crystal; case; functional; remark; net Bader charge on the adsorbate [e]; work function change on adsorption [eV]; highest harmonic wavenumber of the adsorbate [cm-1]
O(ads) on Ru(10-15) with 1.8 C5H4Et(ads) per nm² already present; surface cell area 1.69 nm²; rev-vdW-DF2; -; -0.86; 0.08; 539
atomic H coadsorbed with 14.3 preadsorbed O atoms per nm² on Mo(110); surface cell area 1.12 nm²; rev-vdW-DF2; "the layer rearranges into a higher form than its reference, and a lower one may exist; an adsorbed atom has sunk below the surface; the search may have missed a lower arrangement of the layer"; -0.51; -0.51; 1751